SnTiTl4F12 (P-3m1), Pb dopant on a Tl site (site 2 of 2), 1 out of 8 by LDA -> cell length a 5.876 Å, c-axis lattice parameter 9.171 Å, mean dopant-site bond length (CN = 12) 2.890 Å, ΔV/V (per-atom volumes) 0.540 %
HfCaAs2 (R-3m), Zr dopant on a Hf site, in-plane biaxial strain of -0.5%, (0001) orientation (pseudocubic {111}), 1-in-7 substitution by PBEsol -> density of electronic states g(E) within roughly 0.4 eV on either side of the Fermi level 0.183 states/eV per atom
ordered CoAl0.25Ga0.75 (Im-3m) by PET-OMat-S (machine-learned potential) -> Hill-averaged shear modulus GH 67.72 GPa, Young's modulus E in the Hill approximation 179.7 GPa, largest normal-mode wavenumber at the simulation cell's Brillouin-zone center 332.7 1/cm, excess enthalpy over a mechanical mixture of Pm-3m CoGa and Pm-3m CoAl -0.210 meV per atom, Poisson's ratio νH in the Hill approximation 0.327, isotropic aggregate VP 5.647 km s⁻¹
GeNiSi (F-43m), (110) facet, 7.8 Å thin film by LDA -> density of electronic states g(E) within roughly 0.2 eV on either side of the Fermi level 0.281 states/eV per atom